First-principles data

At the GGA-PBEsol level, a sheet of SnGeSb4Te8 shows a lattice constant a of 4.244 Å, a lattice constant b of 7.373 Å, a mean distance to the nearest neighbour of 2.978 Å, a height between the outermost atoms of 10.90 Å and a mean distance from Te to its 3 nearest neighbours of 3.000 Å.
According to GGA-PBEsol, the (110) surface of InGa (Pm-3m) (15.0 Å film) has a mean distance to the nearest neighbour of 3.001 Å, a distance between the film's outermost nuclei of 12.64 Å and a shortest distance between two atoms of 2.995 Å.
At the GGA-PBE level, a (110) slab of CrAu4 intermetallic (I4/m) (13.8 Å thick layer) shows a work function of 4.92 eV.
At the GGA-PBE level, ordered Sb2S1.5Te1.5 (C2/m) shows a shortest distance between two atoms of 2.662 Å.
According to GGA-PBEsol, a (11-20)-oriented hexagonal Y2O3 surface (P-3m1) (3.7 Å thick layer) has an ionization potential of 4.67 eV.
At the LDA (VWN) level, a 2D form of yttrium chloride (YCl) (R-3m) (3L) shows a density of states within about 0.2 eV of the Fermi level of 1.561 states/eV per atom.
According to GGA-PBE, copper tin molybdenum sulfide (Cu2SnMoS6) (R3) has a lattice constant a of 6.270 Å and a lattice constant c of 17.31 Å.
According to GGA-PBE, cobalt manganese tungsten phosphide (Co4MnW3P4) (Pm) has a density of 11.11 g/cm³, a mean distance to the nearest neighbour of 2.280 Å, a lattice constant a of 5.887 Å, a lattice constant b of 3.647 Å, a lattice constant c of 6.727 Å and a β of the conventional cell of 90.28 °.
At the GGA-PBEsol level, GaAl6 intermetallic (C2/m) shows a density of states within about 0.2 eV of the Fermi level of 0.393 states/eV per atom.
At the PET-OMat-S (machine-learned potential) level, platinum silicide (PtSi4) (P4/nbm) shows a formation energy of -0.14 eV/atom.
At the LDA level, a 2D form of CrSiTe3 (R-3) (2L) shows an ionization potential of 5.23 eV.
According to MACE-MPA-0 (machine-learned potential), Lu2PBi (R-3m) has a shear modulus (Hill average) of 38.01 GPa, a Young's modulus (Hill average) of 96.67 GPa, an elastic constant C11 of 107.5 GPa, an elastic constant C12 of 34.18 GPa, an elastic constant C13 of 62.59 GPa and an elastic constant C33 of 109.8 GPa.